Simulation summary

Formula  Symmetry  Functional  Result
lithium rhenium oxide (Li2ReO3)  R-3c  r2SCAN  computed minimum direct band gap 1.55 eV; computed fundamental gap including spin–orbit effects 0.95 eV
Bi6CoO16S2  C2  r2SCAN+U  46 component of the elastic stiffness tensor in Voigt notation -2.6 GPa
calcium nickel arsenide (Ca2NiAs2)  C2/m  r2SCAN  CIELAB lightness L* 69; a* -2; CIELAB b* (+ yellow, − blue) 0.00; colour coordinate C* (CIELAB) 2
strontium iridium aluminum silicide (SrIrAl4Si2)  P4/mmm  r2SCAN  reflectance (λ = 450 nm) 47 %; reflectance (λ = 550 nm) 49 %; reflectance (λ = 633 nm) 47 %; reflectance (λ = 650 nm) 47 %
gallium titanium vanadium selenide (GaTiV3Se8)  R3m  HSE06  computed minimum direct band gap 0.86 eV
barium strontium yttrium oxide (BaSr2Y6O12)  P-6  r2SCAN  ΔHf -3.60 eV atom⁻¹
ordered CoGa0.5Al0.5  P4/mmm  r2SCAN  Vzz(Co) -1.25 ×10²¹ V/m²; Co quadrupolar asymmetry parameter ηQ 0.00; size of the Co NMR quadrupolar coupling CQ 12.7 MHz; highest Co NQR frequency 2.72 MHz; Vzz(Ga) -0.45 ×10²¹ V/m²; Ga quadrupolar asymmetry parameter ηQ 0.00
CmFe2AsN  Cmcm  r2SCAN  ωp 1.94 eV; root mean square (RMS) electron velocity on the Fermi surface 2.27 ×10⁵ m/s; ρλ 33.3 ×10⁻¹⁶ Ω m²; ħω_p,min 1.33 eV; highest plasma frequency ωp in any direction 2.32 eV; best-axis ρλ 25.7 ×10⁻¹⁶ Ω m²
cesium gold bromide (CsAuBr2)  R-3m  r2SCAN+rVV10  computed minimum direct band gap 4.09 eV; computed fundamental gap including spin–orbit effects 3.29 eV
potassium cerium uranium telluride (K2CeUTe4)  P2/m  r2SCAN+rVV10  magnitude of the spin contribution to the cerium magnetic moment in the presence of SOC 1.07 μ_B; magnitude of the spin contribution to the uranium magnetic moment in the presence of SOC 2.64 μ_B; net spin moment μS from a spin-orbit calculation 3.89 μB per formula unit
rhodium platinum boride (RhPt3B2)  C2/m  r2SCAN  density of states at the Fermi level 0.35 per eV per atom
K2Cr3As3  Amm2  r2SCAN  ΔHf -0.45 eV atom⁻¹